Formula, Symmetry, Case, Functional, Remark, Result
tetragonal Cu2HgTiS4, "I-42m, no. 121", "+2.25% [100] uniaxial strain, lateral dimensions fixed", PBE0, -, calculated Eg^dir 2.136 eV
monoclinic C10H8I2N2Pt, "C2/c, no. 15", under 0.5 GPa pressure, rVV10, doubtful, harmonic mean of the directional hole effective masses 2.498 m₀